DFT-HSE06 run on interstitial O near the interface of Hf0.5Zr0.5O2/SiO2 on Si(001), 1.5 Å into the amorphous SiO2 from interface 3, the second interface of SiO2 with Hf0.5Zr0.5O2, bonded to 1 O + 1 Si at charge 0, bonded to 2 Si at charge -2 (remark: one site in one model; one charge is only metastable; not converged with the cell's size; this method missed its lab check; includes rebonding) finished: mass-weighted displacement ΔQ between the charge states (0/-1) = 7.1 amu^½ Å
rev-vdW-DF2 run on (10-10) face of GaN whose topmost Ga atoms each carry one NH2 and whose topmost N atoms each carry one H, band of the Ga-N stretch of NH2 bonded to Ga (one mode per cell) at the reacting site after the step N-H* + SiMe3(NMe2) → N-SiMe3* + HNMe2, 1.0 nm² supercell (remark: the product may have lower forms) finished: harmonic wavenumber = 569 cm-1
DFT-HSE06 run on theta-Al2O3 (C2/m), Mg on Al's site next to N on O's site, in its lowest form at each charge (remark: the pair may not be bound; the supercell may bias an open shell's anisotropy; not checked against measurements) finished: change in formation energy at a hydrostatic volume change of -1.5% (charge -1, Fermi level at the valence band top) = 150 meV, change in formation energy at a hydrostatic volume change of +1.5% (charge -1, Fermi level at the valence band top) = -149 meV, change in formation energy at -2% biaxial strain in the (001) plane (charge -1, Fermi level at the valence band top) = 368 meV, change in formation energy at +2% biaxial strain in the (001) plane (charge -1, Fermi level at the valence band top) = -411 meV, change in formation energy at -1% strain under uniaxial stress along [100] (charge -1, Fermi level at the valence band top) = 43 meV, change in formation energy at +1% strain under uniaxial stress along [100] (charge -1, Fermi level at the valence band top) = -45 meV
RPBE run on Co monomer on Ta(110) with a quarter of the first-layer atoms replaced by Mn (remark: not checked against measurements; a lower route may have been missed; a lower site may have been missed; the adatom is partly embedded, or the surface buckles under it; functionals disagree on its spin; the clean slab's structure differs between functionals; the added element's arrangement is assumed) finished: hopping diffusion barrier in the easiest direction = 0.732 eV
DFT-r2SCAN run on non-crystalline In–Ga–Zn oxide with [In]:[Ga]:[Zn] = 2:3:1, O atom (bonded to 1 In and 2 Ga; 2.64 Å from the defect) at an O vacancy (charge 0; the missing O was bonded to 2 Ga and 1 Zn; nearest metals Ga at 0.9 Å, Ga at 2.0 Å, Zn at 2.2 Å, Zn at 2.9 Å and Ga at 3.2 Å) (remark: not checked against measurements; a learned potential made the glass; includes a lasting rearrangement of the glass; with the core hole its sign may differ) finished: initial-state O 1s binding-energy shift (relative to its element's mean in the defect-free film) = 0.04 eV, initial-state O 1s binding-energy shift (relative to the same atom without the defect) = -0.02 eV
DFT-r2SCAN run on a-In2O3, O atom (bonded to 4 In; 2.83 Å from the defect) at an O vacancy holding two H (charge +2; as one H on metal and a hydroxyl; the missing O was bonded to 4 In; nearest metals In at 2.1 Å, In at 2.1 Å, In at 2.4 Å, In at 2.6 Å and In at 3.5 Å) (remark: not checked against measurements; a learned potential made the glass; without the cell's charged background, about 0.2 eV higher per unit of positive charge; with the core hole its sign may differ) finished: initial-state O 1s binding-energy shift (relative to its element's mean in the defect-free film) = -0.10 eV, initial-state O 1s binding-energy shift (relative to the same atom without the defect) = 0.12 eV
BEEF-vdW on rescaled rev-vdW-DF2 geometries run on S diffusion toward the bulk at the Si/Ti-terminated (131) face of TiSi2 in the C54 phase, axes a < b < c, 1.4 S atoms/nm², from its most stable site on the surface to that 2.15 to 4.3 Å deep (remark: not checked against measurements; the saddle leads to a state with a displaced host atom) finished: overall barrier (without zero-point energy) = 5.41 eV
HSE06 (partly with r2SCAN force constants) + T-matrix and Boltzmann transport run on w-InN, substitutional Y impurity at the In site, neutral defects at 1e20 cm⁻³ (remark: the same calculation in r2SCAN missed its lab check) finished: mean phonon-defect scattering rate (0.5 THz) = 0.015 ns⁻¹, mean phonon-defect scattering rate (1 THz) = 0.22 ns⁻¹, mean phonon-defect scattering rate (1.5 THz) = 1.0 ns⁻¹, mean phonon-defect scattering rate (2 THz) = 3.1 ns⁻¹, mean phonon-defect scattering rate (3 THz) = 9.6 ns⁻¹, mean phonon-defect scattering rate (4 THz) = 11 ns⁻¹
harmonic transition-state theory on RPBE//rev-vdW-DF2 run on CH3CH2OH(ads) → CH3CH2O(ads) + H(ads) on Ir(111) at a CH2CHCH2 precoverage of 2.9 nm⁻², 1.03 nm² surface supercell (remark: the reactant is unbound in this method, so this means little) finished: log10 of the forward rate constant in s⁻¹ (200 °C) = 0.9, log10 of the forward rate constant in s⁻¹ (300 °C) = 2.7, log10 of the forward rate constant in s⁻¹ (400 °C) = 4.0
optB88-vdW//rev-vdW-DF2 run on NiCp(NO) adsorbed on Ni-terminated δ-Ni2Si(100) (axes b < a < c) precovered with 22.9 Ni per nm², 1.05 nm² cell (remark: the same calculation in rev-vdW-DF2 missed its lab check on clean surfaces; an adsorbate's ring lies on the surface, and has nearly left its metal) finished: change in adsorption energy from the clean surface (positive if weaker) = -0.86 eV
DFT-r2SCAN run on monoclinic HfO2 (P21/c), complex of a substitutional Ti impurity at the Hf site and interstitial H, spin-polarized, total moment 1 μB at charge state 0 and 0 μB at charge state -1, not the lowest-energy structure but a metastable one at charge state 0 (remark: one charge is never the lowest (negative U); one vibration describes it poorly; from an extrapolated curve; such barriers missed their lab check, and real ones can be far lower) finished: classical capture barrier from the configuration-coordinate curves (electron capture at charge 0) = 0.98 eV, Marcus capture barrier (electron capture at charge 0) = 0.17 eV
RPBE on r2SCAN geometries run on cubic RuSi (Pm-3m), Cr diffusing by the vacancy mechanism, on the Ru sublattice, in a pair with one Ru vacancy (remark: not checked against measurements; may not be converged with the cell's size) finished: solute-vacancy binding energy (positive if they attract) = -0.18 eV
r2SCAN+rVV10 run on a rearranged form of fluorinated wurtzite ZnO(10-10), with F, after replacing 3.0 O per nm² by 2 F each, 1.34 nm² cell (remark: a rebuilt layer, which a real surface needn't reach; from a provisional projection) finished: mean F-Zn ICOHP (added F bonded to 4 Zn, with at least one of those over 0.6 Å above it) = -0.85 eV, mean F-Zn bond order ICOBI (added F bonded to 4 Zn, with at least one of those over 0.6 Å above it) = 0.09
harmonic transition-state theory on r2SCAN+rVV10//rev-vdW-DF2 run on reaction AlH3(N(CH3)3)* → AlH2(N(CH3)3)* + H* on Al-terminated Al3Ti(110) precovered with 3.6 N(CH3)2 per nm², 1.4 nm² surface supercell (remark: the same calculation in rev-vdW-DF2 missed its lab check on clean surfaces' barriers; an adsorbed state may be short-lived; it may split as it lands; the layer rearranges into a higher form than its reference, and a lower one may exist; may be too fast, as any rise to the separated fragments isn't counted) finished: log10 of the forward rate constant in s⁻¹ (200 °C) = 9.1, log10 of the forward rate constant in s⁻¹ (300 °C) = 9.5, log10 of the forward rate constant in s⁻¹ (400 °C) = 9.8
r2SCAN ΔSCF on HSE06 geometries run on Si4O5N2/Si(001), O atom (bonded to 2 Si at 1.61 to 1.64 Å with an angle of 152°; 3.4 Å from the defect's centre; 0.6 Å into the amorphous Si4O5N2 from the interface) at an O vacancy with added H (charge +1; 0.1 Å into the Si from the interface) in a stack (remark: atoms' shifts narrowly missed their lab check; one small model of the interface) finished: core-level O 1s binding-energy shift (relative to the mean line inside the amorphous Si4O5N2 without the defect) = -0.13 eV
rev-vdW-DF2//r2SCAN+rVV10 run on bixbyite Y2O3(111) with a fluorinated surface holding 9.3 F per nm², etch step *YF3 + *O + HF(g) + H2O(g) → *YF3-F + *O-H + H2O(g) (HF splitting its H-F bond over YF3 and O, with H2O as the proton's relay), 1.94 nm² supercell (remark: not checked against measurements; a better way to the gas may need less; the surface has many forms, and lower ones may exist) finished: desorption energy of the gaseous product = 0.73 eV
DFT-r2SCAN run on non-crystalline In–Ga–Zn oxide with [In]:[Ga]:[Zn] = 10:1:1, In atom (bonded to 5 O; 3.65 Å from the defect) at interstitial H (charge +1; as a hydroxyl; nearest metals In at 2.8 Å, Zn at 2.8 Å, In at 2.9 Å, Ga at 3.4 Å and In at 3.7 Å) (remark: not checked against measurements; a learned potential made the glass; includes a lasting rearrangement of the glass; without the cell's charged background, about 0.2 eV higher per unit of positive charge; with the core hole its sign may differ) finished: initial-state In 1s binding-energy shift (relative to its element's mean in the defect-free film) = -0.35 eV, initial-state In 1s binding-energy shift (relative to the same atom without the defect) = -0.09 eV
RPBE//rev-vdW-DF2 run on AlHCl* → AlCl* + H*, Al/Cu-terminated η2-CuAl(001), axes b < c < a (remark: this method puts whole depositions too far uphill) finished: reaction energy (each species adsorbed separately) = 0.37 eV
r2SCAN+rVV10 run on amorphous SiO2 with 1.4 free OH groups per square nanometre, reaction Si(HCOO)3* + HCOOH(g) → Si(HCOO)4* + H* (on O) at a top Si atom (originally bonded to 4 O), surface unit cell of 1.45 nm² (remark: not checked against measurements; a state is an ion pair, not a neutral adsorbed molecule; a state may be metastable; another Si also takes a fifth neighbour, which the equation doesn't show; one patch of a glass that a learned potential made; the site is in a strained three-membered ring; the surface is metastable, as it has a lower form) finished: reaction energy of the ligand's uptake = -1.00 eV
G0W0@ωB97X-D3(BJ)//ωB97X-D3(BJ) run on gaseous FeI2(CO)3, name: tricarbonyldiiodoiron (remark: not checked against measurements; a ground state's spin is unsure) finished: binding energy of occupied level 19 (counted from the highest, with levels of like energy grouped) = 16.3 eV, binding energy of occupied level 20 (counted from the highest, with levels of like energy grouped) = 17.1 eV, binding energy of occupied level 21 (counted from the highest, with levels of like energy grouped) = 17.5 eV, binding energy of occupied level 22 (counted from the highest, with levels of like energy grouped) = 17.9 eV, binding energy of occupied level 23 (counted from the highest, with levels of like energy grouped) = 20.0 eV, binding energy of occupied level 24 (counted from the highest, with levels of like energy grouped) = 20.5 eV
RPBE//rev-vdW-DF2 run on CH2C(CH2)N on (010)-oriented NiSi with a mixed Ni/Si terminating layer (crystal axes chosen so that b < a < c) (remark: the same calculation in rev-vdW-DF2 missed its lab check) finished: formation energy (against CH4(g), NH3(g) and H2(g)) = 3.61 eV
r2SCAN+rVV10 run on SiMe4 adsorbed on bare Pt(111), coverage 0.94 × 10¹⁴ cm⁻², molecular state (remark: this method missed its lab check) finished: adsorption energy (negative if bound) = -0.67 eV
PBE0-D3(BJ) on r2SCAN+rVV10 geometries run on amorphous Si:H at 10 at.% H concentration (cell composition H12Si108), reaction Si-H + NH3 → Si-NH2 + H2 of one molecule with one Si-H bond, attack on Si at one representative 1.5 Å bond, its nearest-neighbour distances being 1.50 Å to H and 2.33, 2.35 and 2.48 Å to Si, with the outgoing H attached to 1 Si (remark: barely checked against measurements; a learned potential made the glass; some cells of the glass have a lower form; probably about 0.2 eV too low, to judge by coupled cluster on molecules; the highest of 2 saddles) finished: transition-state energy (relative to the free gas and the empty glass) = 1.01 eV
PBEsol on r2SCAN geometries run on cubic Mo3Si (Pm-3n), Be diffusing by the vacancy mechanism, on the Mo sublattice, in a pair with one Mo vacancy (remark: the same calculation in r2SCAN missed its lab check; an upper bound) finished: activation energy of diffusion at a fixed vacancy concentration = 1.45 eV
RPBE run on adsorbed Cr monomer at a type-B step (triangular microfacet) on Cu(111) finished: energy at the step's foot relative to the terrace = -0.557 eV
r2SCAN on HSE06 geometries run on rutile GeO2 (P42/mnm), Cu on Ge's site, charge +1, spin 2, about C2v symmetry, nucleus: Cu with 6 O at 1.90 to 1.98 Å, part of the defect and with the most spin (remark: not checked against measurements; not a gapped ground state in this method; the sign means little, as η is near 1) finished: quadrupole coupling eQVzz/h of ⁶³Cu = -2.41 MHz
a mean-field microkinetic model on RPBE//rev-vdW-DF2 (worse than guessing on published processes) run on W thermal ALD on W(110) with WCl6 as the precursor and SiH(CH3)3 as the co-reactant, doses: 10 Pa for 2 s then 100 Pa for 10 s, with 5 s purges (remark: this model missed its lab check; saturation is unsure, as dense layers rebuild the surface; no growth of W, with solid C favoured; that may be false, as this functional puts deposition too far uphill) finished: net W growth per cycle (100 °C) = 0.00 atoms/nm², net W growth per cycle (200 °C) = 0.00 atoms/nm², net W growth per cycle (300 °C) = 0.00 atoms/nm², net W growth per cycle (400 °C) = 0.00 atoms/nm²
HSE06-D3(BJ)//r2SCAN+rVV10 run on fluorine-terminated silicon (110) with one Si-F bond per top-layer atom, etch step (*Si)(*SiF)SiF2 + H(g) → (*SiF)SiHF2 + *Si• (H• breaking the Si-Si back bond; once the site has reacted with 1 F2), 1.25 nm² supercell (remark: not checked against measurements) finished: reaction energy (from the separated reactants to the product) = -1.93 eV
PBEsol + Landauer transport run on L1₂ Al3Sc Σ3 (112)[1-10] symmetric tilt grain boundary with Ru replacing Sc, solute coverage 0.61 atoms/nm² (remark: the same calculation in r2SCAN missed its lab check on pure metals' clean boundaries; may not be converged) finished: specific resistance added to the clean boundary's = 0.22 fΩ m², specific resistance = 1.96 fΩ m², mean electron reflection probability = 52.5 %, Landauer conductance per area = 0.2681 ×10¹⁵ S/m²
PBEsol on rescaled r2SCAN geometries run on tetragonal MoSi2 (I4/mmm), freestanding 1.19 nm thick membrane with (101) surface orientation, made, 12 atomic layers thick, terminated on each side by Si 0.99 Å above the next Mo plane before relaxation, ordered top-side H adsorption at 7.4×10¹⁴ atoms/cm² (remark: not checked against measurements) finished: adsorption energy per H atom (against ½ H2, negative if bound, without zero-point energy) = -0.64 eV
DFT-r2SCAN run on W substituting for Si at the coincidence interface of tetragonal MoSi2(110) with Ti-terminated TiN(111), one solute atom per 0.71 nm², matched at 4:9 surface cells, rotated by 0.1°, TiN strained by 0.9% and 0.6% (remark: not checked against measurements; an idealized interface, with no sites tried inside the TiN) finished: segregation energy from a substitutional site in bulk MoSi2 (negative if bound) (most stable site) = -1.97 eV
optB88-vdW//rev-vdW-DF2 run on CHC(C)CHCHC on Al-terminated Ni2Al3(10-11) (remark: the same calculation in rev-vdW-DF2 missed its lab check) finished: formation energy (against CH4(g) and H2(g)) = 6.93 eV